molybdenum (Mo) (Im-3m, no. 229), exchange of a solute Re atom with a neighboring Mo vacancy, d = 2.73 Å, Δ(x, y, z) = (0.5, 0.5, 0.5) in fractional coordinates by r2SCAN + a wind-force scattering model (remark: this method missed its lab check; the scattering model may not suit this case; its sign is often wrong in transition metals) => electromigration wind-force coefficient K, Z*_wind × ρ, with j parallel to the jump vector (negative = force in the direction of electron flow) 52 μΩ-cm